First-principles data

PBE0 predicts that Al4As3Ga4P5 (Pmm2, #25) (under 2 GPa) has a theoretical E_g of 2.69 eV.
MACE-MPA-0 (machine-learned potential) predicts that Be2AlGaSi2P6 (P1) has an E_f of -0.40 eV per atom.
PET-OMAD-S (machine-learned potential) gives CdHg4S5 (I-4) a bulk modulus B_0 of 59 GPa.
EAM (force field) gives FeNi5 (Pmmm, #47) (strained +2.25% in shear between [001] and [010]) a strain energy E_s of 2.077 meV per atom and a shear component of the stress tensor of 2.685 GPa.